First-principles data

At the DFT-r2SCAN level, substitutional boron on the gallium site adjacent to a nitrogen interstitial in wurtzite GaN (space group P6₃mc) (charge +1, Cs symmetry, local vibrational mode: the 8th highest of 8, in a phonon gap) shows a KE(defect N)/KE(mode) of 0.31, a fraction of the mode's kinetic energy on one N atom 1.27 Å from the defect N atom of 0.26, a squared amplitude of the normalized mass-weighted eigenvector on a nearby Ga atom (larger value of 2 such atoms) of 0.07, a normalised kinetic energy distribution (KED) weight of the Ga atom contributing less to the mode out of 2 nearby of 0.07, a KE(defect B)/KE(mode) of 0.05 and a fraction of the mode's kinetic energy on one N atom 1.60 Å from the defect B atom of 0.04.